Computed values

DFT (LDA) predicts that Pb2O3(11-20) surface [No. 148] (film thickness 8.6 Å) (remark: doubtful: it includes the strain energy of another functional's geometry) has a surface energy per unit area of 0.83 J m-2.